tetragonal SnO, interstitial As atom by DFT-HSE06 => nearest-neighbor As-Sn distance (charge state -1) 2.36 Å